OH-functionalized 4H-SiC(0001) with one group per top-layer Si atom, band of the O-H stretch of hydrogen-bonded OH bonded to Si (the 2nd highest in wavenumber of 3 such; one mode per cell) at the reacting site after the step O-H* + HfCl4 → O-HfCl3* + HCl, 1.0 nm² per periodic cell by r2SCAN+rVV10 (remark: an idealized termination; the product may have lower forms; rough for a hydrogen-bonded group) -> anharmonic wavenumber (Morse estimate) 3291 cm-1